DFT results

DD-RSH-CAM predicts that cubic CaSiO3 perovskite has a calculated widest band gap in the vicinity of the Fermi level of 7.707 eV and a calculated E_LUMO − E_HOMO of 7.707 eV.
GAM gives a neutral I-on-Pt antisite defect (I_Pt) in a sheet of AcPtI (relative to the pure elements, supercell of 24 atoms) (remark: doubtful: it includes the strain energy of another functional's geometry) a ΔEf of 1.5 eV.